First-principles data

formula	space group	system	lab value	functional	remark	result
orthorhombic hafnium titanium carbide (HfTiC2)	Pmmn, No. 59	-	-	PBEsol+DMFT	-	largest persistent d-electron local moment in the paramagnet 0.000 μ_B; largest instantaneous d-shell moment m_inst 1.475 μ_B; quasiparticle mass enhancement 1.022
W2GaP	P4mm	on the lattice of W2SiP	-	PBEsol+SOC	-	DOS within ~0.2 eV of E_F 0.276 states/eV per atom; average electron speed at the Fermi level 3.533 10⁵ m/s
Cr2Mn	Cmcm	+1.6% biaxial strain in the (010) plane	-	GGA-PBEsol	-	DOS within ~0.2 eV of E_F 1.236 states/eV per atom; elastic strain energy 7.917 meV/atom; ⟨σ_∥⟩ (tension positive) 7.135 GPa
orthorhombic LiCN	Pmmn, No. 59	-	-	HSE	-	computed E_g^dir 6.549 eV
tetragonal Ta-Nb-Ru compound TaNb5Ru2	I4/mmm, No. 139	-	-	LDA (VWN)	-	DOS within ~0.2 eV of E_F 0.641 states/eV per atom
LiZn2AlO4	I-42m	-	-	GGA-PBEsol	-	c13 108.8 GPa; c33 157.7 GPa; c44 77.28 GPa; ν_VRH 0.328; longitudinal wave velocity of the polycrystalline aggregate 6.490 km s⁻¹; isotropic aggregate V_S 3.285 km s⁻¹
cubic Li-Pt-Al compound LiPtAl2	Fm-3m, No. 225	-	-	r2SCAN+rVV10	-	DOS within ~0.2 eV of E_F 0.231 states/eV per atom; average electron speed at the Fermi level 10.36 10⁵ m/s
tetragonal GeSi7	P-4m2, No. 115	-	-	PET-OMAD-S (machine-learned potential)	-	mean atomic volume 20.3 Å^3/atom
CdHgBe5S7	R3m	-	-	GGA-PBEsol	-	m_e* 0.40 m₀
orthorhombic Ba-Rh-Zn compound Ba2Rh2Zn	Immm, No. 71	-	-	r2SCAN+D3(BJ)-ATM	-	mean atomic volume 24.2 Å^3/atom
tetragonal Al4NPAs2	P-42m, No. 111	+2% biaxial strain in (001), no Poisson relaxation	-	TM	-	elastic strain energy 9.621 meV/atom; ⟨σ_∥⟩ (tension positive) 4.111 GPa
monoclinic Zn2Pb2SeS3	Pm, No. 6	-	-	r²SCAN	-	heat of formation -0.75 eV per atom
ilmenite-type ZnTiO3	R-3	+0.75% uniaxial strain along [0001]	-	r²SCAN	-	average transverse strain -0.161 %
rhombohedral Sn4SSeTe2	R3m, No. 160	+3.6% (11-20) biaxial strain	-	GGA-PBEsol	doubtful: the cells may differ in a second way, such as a distortion that only some of them made, so their differences needn't come from the stated change; without LO-TO splitting	highest optical phonon frequency at Γ 189 cm^-1
Zn2SiO4	I-42m	-	Zn2SiO4 (willemite): refractive index = 1.691 (natural mineral); Zn2SiO4 (willemite, R-3): size of the birefringence = 0.03 (at 589 nm)	GGA-PBEsol	-	minimum optical phonon frequency ω_min at the Γ point (imaginary modes negative) 138.0 cm^-1; average high-frequency dielectric constant 3.258; orientationally averaged refractive index in the long-wavelength limit 1.805; optical anisotropy Δn (n_e − n_o) -0.007
orthorhombic Ca2GeAl	Cmcm, No. 63	-	-	HSE	-	mean atomic volume 24.1 Å^3/atom